Simulation summary

With transition-state theory on r2SCAN+rVV10, we obtain for the reaction O-H* + MoCl5 → O-MoCl4* + HCl at a full inhibitor layer of aniline (bound by aniline + OH* → C6H6N* + H2O; 4.2 per nm²), less one molecule per cell, on amorphous HfO2 with 6.7 OH per nm² (1.19 nm² cell, gas at 10 Pa) (remark: not checked against measurements; one patch of a glass that a learned potential made; other bonds change too; with estimated vibrations) a log10 of the reverse rate constant in s⁻¹ (400 °C) of 10.8.
Calculations on the reaction PhPO3H2 → C6H6O3P* + H* (by O-H scission; PhPO3H2 = phenylphosphonic acid) on W(110) (clean surface) (at a gas pressure of 10 Pa, in a 1.13 nm² simulation cell) with transition-state theory on r2SCAN+rVV10 (remark: this method missed its lab check on sticking probabilities) yield a log10 of the reverse rate constant in s⁻¹ (250 °C) of -5.4 and a log10 of the reaction probability per collision (250 °C) of 0.0.
With transition-state theory on optB88-vdW//r2SCAN+rVV10, we obtain for the reaction NH2* + OctPO3H2 → C8H18O3P* + NH3 (OctPO3H2 = octylphosphonic acid) on a-Si3N4 with an areal density of 4.3 per nm² for NH2 and 4.3 per nm² for NH (at a gas pressure of 10 Pa, in a 2.33 nm² simulation cell) (remark: r2SCAN+rVV10 missed its lab check on sticking probabilities; its edge-sharing tetrahedra may be unusually reactive; one patch of a glass that a learned potential made; other bonds change too; the slab has a lower form; with estimated vibrations) a log10 of the reverse rate constant in s⁻¹ (250 °C) of 4.5.
With transition-state theory on optB88-vdW//r2SCAN+rVV10, we obtain for the reaction MoO2Cl2 → MoO2Cl* + Cl* at a full inhibitor layer of ethanethiol (bound by EtSH → C2H5S* + ½ H2; 5.9 per nm²), less one molecule per cell, on Mo(110) (clean surface) (at a gas pressure of 10 Pa, in a 1.54 nm² simulation cell) (remark: not checked against measurements; from a constrained structure, not a true saddle; the rate leaves out the wait in a deeper state, so may be far too fast; the top may be a constrained point on the way into the layer; with estimated vibrations) a log10 of the reverse rate constant in s⁻¹ (400 °C) of -3.9 and a log10 of the reaction probability per collision (400 °C) of 0.0.
Calculations on the reaction HfI4 → HfI3* + I* at a full inhibitor layer of acetylacetone (enol) (bound by Hacac → C5H7O2* + ½ H2; 2.5 per nm²) on Ru(0001) (clean surface) (at a gas pressure of 10 Pa, in a 1.57 nm² simulation cell) with transition-state theory on optB88-vdW//r2SCAN+rVV10 (remark: not checked against measurements; from a constrained structure, not a true saddle; other bonds change too; the inhibitors move aside, over an unknown barrier; with estimated vibrations) yield a log10 of the reverse rate constant in s⁻¹ (250 °C) of 11.7.
Calculations on the reaction [C4H9O3P]H* + HfCl4 → [C4H9O3P]HfCl3* + HCl at a full inhibitor layer of butylphosphonic acid (bound by BuPO3H2 + OH* → PC4H10O3* + H2O; 3.4 per nm²) on amorphous SiO2 with 4.1 OH/nm² (at a gas pressure of 10 Pa, in a 1.45 nm² simulation cell) with transition-state theory on optB88-vdW//r2SCAN+rVV10 (remark: not checked against measurements; a chelated product may be lower; an unconfirmed saddle; one patch of a glass that a learned potential made; the slab has a lower form; with estimated vibrations) yield a log10 of the reverse rate constant in s⁻¹ (250 °C) of 11.7.
With transition-state theory on rev-vdW-DF2//r2SCAN+rVV10, we obtain for the reaction O-H* + MoCl5 → O-MoCl4* + HCl at a full inhibitor layer of acetylacetone (enol) (bound by Hacac + OH* → C5H7O2* + H2O; 3.6 per nm²) on amorphous Al2O3 with 7.2 OH/nm² (at a gas pressure of 10 Pa, in a 1.11 nm² simulation cell) (remark: not checked against measurements; a surface atom is drawn up, over an unknown barrier; an unconfirmed saddle; one patch of a glass that a learned potential made; the slab has a lower form; with estimated vibrations) a log10 of the reverse rate constant in s⁻¹ (400 °C) of 2.6 and a log10 of the reaction probability per collision (400 °C) of -15.4.
Calculations on the reaction [C2H3O2]* + MoCl5 → Cl* + [C2H3O2]MoCl4* at a full inhibitor layer of acetic acid (bound by AcOH → C2H3O2* + ½ H2; 5.6 per nm²) on clean TiN(100) surface (at a gas pressure of 10 Pa, in a 1.78 nm² simulation cell) with transition-state theory on optB88-vdW//r2SCAN+rVV10 (remark: not checked against measurements; each molecule is taken to wait as the bound ion; from a constrained structure, not a true saddle; its electronic state is in doubt; with estimated vibrations) yield a log10 of the reverse rate constant in s⁻¹ (400 °C) of 10.0.